Calculated properties

- Hg8Zn3RuTe12 (P1), (110) surface: r²SCAN+rVV10 surface energy γ 0.36 J/m^2